First-principles data

## amorphous 4:2:3 indium-gallium-zinc oxide, O atom (neighbours Zn at 1.95 Å (which has 4 O), Ga at 1.97 Å (5 O), In at 2.07 Å (5 O)), quenched, defect-free, sample ID 6, 1 eV broadening applied, energy calibrant: measured ZnO peak
r2SCAN with a full core hole results
remark: not checked against measurements; a learned potential made the glass
O K-edge XANES peak height (absolute cross section, peak 1 of 4): 0.82 Mb
σ_abs at O K-edge peak 2 of 4: 0.59 Mb
O K-edge absorption cross section at the 3rd of 4 peaks: 0.85 Mb
photoabsorption cross-section σ at O K-edge peak 4 of 4: 0.37 Mb